At the DD-RSH-CAM level, O-site S (SO) in α-quartz SiO$_{2}$ [No. 154] shows a PL FWHM (300 K, electron capture, initial charge +1) of 0.79 eV.
At the hybrid DFT (HSE06) level, S-site B (BS) in ordered GeSe$_{0.75}$S$_{0.25}$ [No. 2] (alloy with an ordered atomic arrangement) shows a PL FWHM (300 K, electron capture, initial charge -1) of 0.26 eV.
At the DD-RSH-CAM level, Zn-site Ti (TiZn) in zincblende ZnTe (remark: this method missed its lab check on levels) shows a PL FWHM (300 K, electron capture, initial charge +1) of 0.25 eV.
According to hybrid DFT (HSE06), a Cu interstitial (Cu$_\text{i}$) in fluorite CeO$_{2}$ (remark: a lower state may be missing; this method missed its lab check on levels) has a PL FWHM (300 K, electron capture, initial charge +2) of 0.63 eV.
At the DD-RSH-CAM level, Ge-site Ga (GaGe) in quartz-type GeO$_{2}$ (remark: this method missed its lab check on levels) shows a PL FWHM (300 K, electron capture, initial charge 0) of 0.83 eV.
According to hybrid DFT (HSE06), Ta-site W (WTa) in B-Ta$_{2}$O$_{5}$ has a photoluminescence linewidth at room temperature for recombination of a valence-band hole with the defect in charge state 0 of 0.72 eV.
According to DD-RSH-CAM, interstitial W in B4C [Cm] (remark: a lower state may be missing; a charge may not be stable; this method missed its lab check on levels) has a PL FWHM (300 K, electron capture, initial charge +1) of 0.28 eV.
According to DD-RSH-CAM, a P interstitial (P$_\text{i}$) in rutile MgF$_{2}$ [No. 136] (remark: a lower state may be missing; this method missed its lab check on levels) has a photoluminescence linewidth at room temperature for recombination of a valence-band hole with the defect in charge state +2 of 1.15 eV.
According to DD-RSH-CAM, W on Ga's site in CuAu-ordered GaAlAs2 [P-4m2] (an ordered alloy) has a photoluminescence linewidth at room temperature for recombination of a valence-band hole with the defect in charge state 0 of 0.20 eV.
At the DD-RSH-CAM level, Sn-site La (LaSn) in rutile SnO$_{2}$ [No. 136] (remark: a lower state may be missing; this method missed its lab check on levels) shows a PL FWHM (300 K, electron capture, initial charge 0) of 0.72 eV.
At the hybrid DFT (HSE06) level, Al-site Nb (NbAl) in alpha-Al$_{2}$O$_{3}$ shows a PL FWHM (300 K, electron capture, initial charge +2) of 0.84 eV.
At the DD-RSH-CAM level, a Li interstitial (Li$_\text{i}$) in Dy$_{2}$O$_{3}$ [No. 206] (remark: a lower state may be missing; the carriers may be the host's own; this method missed its lab check on levels) shows a photoluminescence linewidth at room temperature for recombination of a valence-band hole with the defect in charge state 0 of 0.67 eV.
At the hybrid DFT (HSE06) level, a Co interstitial (Co$_\text{i}$) in monoclinic HfO$_{2}$ (remark: a lower state may be missing; this method missed its lab check on levels) shows a photoluminescence linewidth at room temperature for recombination of a valence-band hole with the defect in charge state +1 of 0.72 eV.
At the hybrid DFT (HSE06) level, Ti-site In (InTi) in rutile TiO$_{2}$ (remark: a lower state may be missing; a charge may not be stable; not checked against measurements) shows a PL FWHM (300 K, electron capture, initial charge 0) of 0.70 eV.
At the DD-RSH-CAM level, Mg-site As (AsMg) in MgO [No. 225] shows a photoluminescence linewidth at room temperature for recombination of a valence-band hole with the defect in charge state 0 of 0.92 eV.
At the DD-RSH-CAM level, Si on Li's site in ferroelectric LiTaO3 [R3c] shows a photoluminescence linewidth at room temperature for recombination of a valence-band hole with the defect in charge state +2 of 0.60 eV.
At the hybrid DFT (HSE06) level, C-site Re (ReC) in zincblende SiC shows a PL FWHM (300 K, electron capture, initial charge +2) of 0.37 eV.
According to DD-RSH-CAM, Al-site Y (YAl) in rhombohedral AlF$_{3}$ has a PL FWHM (300 K, electron capture, initial charge +1) of 1.03 eV.
At the DD-RSH-CAM level, an Ag interstitial (Ag$_\text{i}$) in beta-Si$_{3}$N$_{4}$ (remark: a lower state may be missing; this method missed its lab check on levels) shows a photoluminescence linewidth at room temperature for recombination of a valence-band hole with the defect in charge state 0 of 0.62 eV.
According to DD-RSH-CAM, O-site P (PO) in Si$_{2}$ON$_{2}$ [No. 36] (remark: this method missed its lab check on levels) has a PL FWHM (300 K, electron capture, initial charge 0) of 0.67 eV.
At the hybrid DFT (HSE06) level, W-site Na (NaW) in 2H-WSe$_{2}$ shows a photoluminescence linewidth at room temperature for recombination of a valence-band hole with the defect in charge state -2 of 0.15 eV.
At the hybrid DFT (HSE06) level, interstitial Ni in monoclinic ZrO2 [P21/c] (remark: a lower state may be missing; this method missed its lab check on levels) shows a photoluminescence linewidth at room temperature for recombination of a valence-band hole with the defect in charge state +1 of 0.75 eV.
At the DD-RSH-CAM level, La-site Rh (RhLa) in hexagonal La$_{2}$O$_{3}$ shows a PL FWHM (300 K, electron capture, initial charge 0) of 0.67 eV.
According to hybrid DFT (HSE06), Y at a substitutional site (YC) in cubic diamond (C) (remark: not converged with the cell's size; not checked against measurements) has a PL FWHM (300 K, electron capture, initial charge 0) of 0.40 eV.
At the DD-RSH-CAM level, Ga-site Ba (BaGa) in wurtzite GaN (remark: this method missed its lab check on levels) shows a PL FWHM (300 K, electron capture, initial charge 0) of 0.53 eV.
At the hybrid DFT (HSE06) level, Si-site Cu (CuSi) in ordered Ge$_{0.25}$Si$_{0.75}$ [No. 115] (ordered alloy, Wyckoff position 2g with 2 Si and 2 Ge neighbors at an average distance of 2.38 Å) (remark: this method missed its lab check on levels) shows a PL FWHM (300 K, electron capture, initial charge 0) of 0.22 eV.
At the DD-RSH-CAM level, Ga-site vanadium in cubic GaP (remark: this method missed its lab check on levels) shows a photoluminescence linewidth at room temperature for recombination of a valence-band hole with the defect in charge state -1 of 0.27 eV.
According to DD-RSH-CAM, Br incorporated on the As sublattice in cubic AlAs (remark: a charge may not be stable) has a photoluminescence linewidth at room temperature for recombination of a valence-band hole with the defect in charge state +1 of 0.38 eV.
At the hybrid DFT (HSE06) level, Ti-site Sb (SbTi) in tetragonal BaTiO$_{3}$ [No. 99] (remark: the perfect host is probably unstable at 0 K; a charge may not be stable; this method missed its lab check on levels) shows a photoluminescence linewidth at room temperature for recombination of a valence-band hole with the defect in charge state 0 of 0.67 eV.
At the hybrid DFT (HSE06) level, Cd-site Pt (PtCd) in cubic CdTe shows a photoluminescence linewidth at room temperature for recombination of a valence-band hole with the defect in charge state -1 of 0.26 eV.
According to DD-RSH-CAM, Y-site Ni (NiY) in YAl$_{3}$N$_{4}$ [No. 8] (alloy with an ordered atomic arrangement) (remark: this method missed its lab check on levels) has a PL FWHM (300 K, electron capture, initial charge 0) of 0.64 eV.
According to DD-RSH-CAM, Ru on Al's site in ScAl7N8 [Cm] (an ordered alloy, on the 2a site with 4 N neighbours at a mean 1.91 Å) has a photoluminescence linewidth at room temperature for recombination of a valence-band hole with the defect in charge state 0 of 0.64 eV.